{"formula": "strontium titanium trioxide", "sg": "P4mm", "xc": "PBE", "computed Eg^dir [eV]": 2.453, "measured": "SrTiO3 (cubic perovskite): smallest direct gap 3.75 eV (298 K, Gamma-Gamma)"}
{"formula": "Cd₃SSe₂", "sg": "Cm", "case": "-1.5% uniaxial strain along [001]", "xc": "HSE06@PBE", "computed Eg^dir [eV]": 1.554}
{"formula": "ordered In₀.₂₅Ga₀.₂₅Al₀.₅N", "sg": "P4̄2m", "case": "at 5 GPa", "xc": "GW (G₀W₀@PBEsol)", "computed Eg^dir [eV]": 2.914}
{"formula": "ordered LiTa₀.₅Nb₀.₅O₃", "sg": "R3", "xc": "RPBE", "computed Eg^dir [eV]": 3.512}
{"formula": "GaInBN3", "sg": "Cmcm", "xc": "HSE06@PBE", "computed Eg^dir [eV]": 1.826}
{"formula": "TaNbO5", "sg": "Pmm2", "case": "-1% biaxial strain in the (100) plane", "xc": "HSE06@PBE", "computed Eg^dir [eV]": 4.527}
{"formula": "caesium lead bromide", "sg": "Amm2", "case": "-1.2% uniaxial strain along [010]", "xc": "HSE06@PBE", "computed Eg^dir [eV]": 2.278}
{"formula": "AgP2", "sg": "P21/c", "case": "+2% biaxial strain in the (001) plane, other dimensions held", "xc": "HSE06@PBE", "computed Eg^dir [eV]": 1.278}
{"formula": "ordered Hf₀.₂₅Zr₀.₇₅O₂", "sg": "Amm2", "case": "+1% biaxial strain in the (010) plane, other dimensions held", "xc": "PBEsol", "computed Eg^dir [eV]": 4.148}
{"formula": "zirconium(IV) silicate", "sg": "Fmmm", "case": "on the lattice of GeSiO4", "xc": "PBE+U", "computed Eg^dir [eV]": 4.059}
{"formula": "zinc-blende aluminum monophosphide", "xc": "GW (G₀W₀@PBE)", "computed Eg^dir [eV]": 4.091, "measured": "smallest direct gap 3.56 eV (300 K)"}
{"formula": "Ga2SeS", "case": "sheet, +2% uniaxial strain along a shortest lattice vector", "xc": "HSE06", "computed Eg^dir [eV]": 2.860}